[r2SCAN meta-GGA] RhCu6Au (P4/mmm): mean interband ε2 from 800 to 2500 nm = 40
[r²SCAN+rVV10] Sr3ScP3 (P2_1/c): electron mass (along b) = 1.4 m_e, electron mass (at 8° from c) = 1.8 m_e, electron mass (at 8° from the normal to the bc plane) = 3.4 m_e